TiCl4 adsorbed on GaAs(100)-(2×2), ending in As dimers with one H each, adsorbed without dissociation, 0.78/nm² / RPBE-D3//r2SCAN+rVV10 (remark: not checked against measurements) / adsorption energy (negative if bound): -0.69 eV
monoclinic HfO2 in P21/c, Rh on Hf's site, net spin 0 μB at charge -1 and 1 μB at charge -2 / DFT-r2SCAN (remark: the carrier changes its orbital on the way; from an extrapolated curve; such barriers missed their lab check, and real ones can be far lower) / classical capture barrier from the configuration-coordinate curves (electron capture at charge -1): 0.00 eV
reaction H3PO4 + Sn(OH)3(OSi(OH)3) → Sn(OH)3(OP(O)(OH)2) + Si(OH)4 in aqueous solution, 1 M undissociated species in pure water, implicit solvent only / LC-ωPBE-D3(BJ)/SMD//B3LYP-D4 (remark: checked against only a few measurements) / Gibbs energy of reaction at 25 °C: -10.6 kJ/mol
HNMe2 adsorbed on bare Si(100), with buckled dimers (p(2×2)), coverage 0.85 per nm², intact / RPA+rSE@PBEsol//r2SCAN+rVV10 (remark: the same calculation in CCSD(T)-corrected RPA+rSE missed its lab check) / adsorption energy (negative if bound): -1.95 eV
thermal Ru ALD on Ru(0001) (Ru(C6H6)(CHD)/purge/O2/purge/CH3OH/purge), doses: 10 Pa for 2 s then 100 Pa for 10 s then 100 Pa for 10 s, with 5 s purges, chd: 1,3-cyclohexadiene / a mean-field microkinetic model on optB88-vdW//rev-vdW-DF2 (worse than guessing on published processes) (remark: this model missed its lab check; the model has no sink for the precursor's carbon, so any that stays limits growth; no sign that the precursor is stable) / highest temperature of the ALD window (scanned from 50 to 400 °C): 400 °C
densified glassy SiO2, one H2 molecule / transition-state theory on PBE0-D3(BJ) on r2SCAN+rVV10 geometries (remark: not checked against measurements; the glass is a bond-switching model; uncertain by an order of magnitude or more; a real film may be far more permeable) / log10 of the permeability in mol/(m s Pa) (dilute gas, 25 °C, median over 5 cells): -26.5 / log10 of the permeability in mol/(m s Pa) (dilute gas, 200 °C, median over 5 cells): -21.5 / log10 of the permeability in mol/(m s Pa) (dilute gas, 400 °C, median over 5 cells): -19.0 / log10 of the permeability in mol/(m s Pa) (dilute gas, 900 °C, median over 5 cells): -16.4
the gas-phase dissociative ionization e⁻ + HfCl3(NHMe) → HfCl2(NHMe) + Cl⁺ + 2 e⁻ / B2GP-PLYP-D3(BJ)//ωB97X-D3(BJ) (remark: not checked against measurements) / thermochemical threshold energy at 0 K: 18.22 eV
gas-phase dissociative ionization e⁻ + InMe2(tBu) → InMe2 + tBu⁺ + 2 e⁻ / B2GP-PLYP-D3(BJ)//ωB97X-D3(BJ) (remark: not checked against measurements) / thermochemical threshold energy at 0 K: 8.91 eV